Simulation summary

- Heusler Pd₂HfSn (Fm3̄m), (100) facet, outermost layer a half-occupied layer of Pd, subsurface HfSn: DFT (r2SCAN) vacuum work function 4.30 eV
- tetragonal CrPd₅As (P4/mmm), (101) facet, outermost layer Pd, subsurface Pd and CrAs: DFT (r2SCAN) vacuum work function 4.58 eV
- rhombohedral Mn₄Co₃ (R3̄), (112̄0) facet, outermost layer MnCo, subsurface 2 Mn: DFT (r2SCAN) vacuum work function 4.21 eV
- hexagonal Ca₅Ni₁₅B₄ (P6₃/mmc), (0001) facet, outermost layer a half-occupied layer of Ni, subsurface Ca, 3 Ni, 2 B, Ca, 3 Ni, CaNi₂, 3 Ni, Ca, 2 B, 3 Ni, Ca, Ni, Ca, 3 Ni and 2 B: DFT (r2SCAN) vacuum work function 2.63 eV